Calculated properties

Crystal & Space group & Theory & Result \\
\hline
β-gallium sesquioxide & - & HSE06 with spin-orbit coupling & valley splitting at the valence band maximum (HSE06) 0.000 meV \\
LiBe₂AlS₄ & I4̄, tetragonal & r2SCAN meta-GGA & r2SCAN high-frequency relative permittivity 4.54 \\